- β-gallium sesquioxide (space group C2/m, No. 12), Mo_Ga center, lowest-energy configuration for each charge state: r²SCAN (remark: not checked against measurements) relaxation volume of the defect with charge +3, electron chemical potential at the VBM 7.5 Å3, ΔV_rel (q = +3, EF = EC) 29.1 Å3, gradient of formation energy against tensile biaxial strain, (001) plane, charge +3, p-type limit (EF at VBM) -120 meV/%, slope of defect formation energy vs. tensile strain, uniaxial stress along [100], charge +3, Fermi level at the valence band edge 2 meV/%
- β-Si3N4(0001) with 6.0 NH2 and 6.0 NH per nm², etch step (*N)2(*NH)SiBr + HF(g) + H2O(g) → (*N)2SiBrF···*NH2 + H2O(g) (HF adding across the Si-N back bond (to *NH), with H2O as the proton's relay), 1.50 nm² cell: r²SCAN+rVV10 pre-reaction highest occupied energy level of the slab with respect to vacuum -4.57 eV, LUMO level of the slab before the etch step (E_vac = 0) -0.64 eV
- methylated amorphous SiO2 as a model for SiOCH, with 2.8 Si–CH3 nm⁻² and 1.4 OH nm⁻², bis(ethylcyclopentadienyl)ruthenium adsorbed on a full inhibitor layer of (dimethylamino)trimethylsilane (bound by SiMe3(NMe2) + H* → SiC3H9* + C2H7N; 0.7 per nm²), in-plane cell area 1.45 nm²: transition-state theory on rev-vdW-DF2//r²SCAN+rVV10 (remark: not checked against measurements; one patch of a glass that a learned potential made; the slab may have a lower form; with estimated vibrations) Arrhenius activation energy of molecular desorption at 250 °C 0.55 eV, log10 of the molecular desorption rate constant in s⁻¹ at 150 °C 11.6, log10 of the molecular desorption rate constant in s⁻¹ at 250 °C 12.9
- amorphous Al2O3 with 7.2×10¹⁴ OH/cm², inhibitor layer of butylsilane (bound by SiH3(nBu) + H* → SiC4H11* + H2), 0.9 molecules per nm² in a 1.11 nm² surface cell: r²SCAN+rVV10 (remark: one patch of a glass that a learned potential made; sensitive to the site; the slab has a lower form) mean surface-adsorbate Si-O bond length 1.61 Å, mean Bader charge of the largest adsorbed fragment of a molecule 0.83 e, inhibitor-induced change in the dipole moment of the cell, relative to the uninhibited surface, positive if its positive end points away from the surface 0.06 e Å